DFT results

At the GGA-PBE level, PdAs2 [C2/c] shows a computed widest gap near the Fermi level of 0.400 eV and a computed gap between filled and empty levels of 0.400 eV.
According to LDA, intermetallic Mg3Au(0001) [P6_3/mmc, hexagonal] (4.3-Å-thick slab) has a work function of 3.18 eV.
At the GGA-PBE level, a neutral vacancy on the N sublattice (VN) (site 3 of 4) in GeSi2N4 [Cc, monoclinic] (28 atoms/cell) shows a net spin moment of the cell of 0.999 μB and a largest spin moment on one atom of 0.203 μB.
According to GGA-PBEsol, a neutral V vacancy in NbVC [P3m1] (27-atom cell) has a density of states within about 0.4 eV of the Fermi level of 0.684 states/eV per atom.
According to HSE06@PBE, Ga2S3 [R-3c] has a computed band gap of 1.14 eV. As measured, Ga2S3 (Cc) has a band gap of 3.4 eV.
According to LDA, a 2D sheet of BN [Fmm2, orthorhombic] (N = 2 layers) has an electron affinity of 2.07 eV. In experiments on BN (cubic, F-43m), the electron affinity is -0.3 eV.
According to GGA-PBE, a sheet of PbSnO2 [P21/m] (2 layers) has an electron affinity of 2.86 eV.
At the optB88-vdW level, the (010) surface of rhenium antimonide ReSb4 [P-1, triclinic] (6.5-Å-thick slab) shows a computed band gap of 0.00 eV.
At the HSE level, ordered In0.8Ga0.2As(010) [Imm2, orthorhombic] (10.8-Å-thick slab) shows an ionization energy of 5.24 eV.
According to WC, the (100) surface of gallium aluminum phosphide GaAl2P3 [Imm2, orthorhombic] (3.9-Å-thick slab) has a computed band gap of 2.10 eV.
According to PBEsol+D3(BJ), the lithium bismuth chloride LiBiCl4 [C2/m, monoclinic] has a computed band gap of 2.71 eV.
According to PBE+D3(BJ), a sheet of TaTe2 [P63mc] (4 layers) has a work function of 5.00 eV.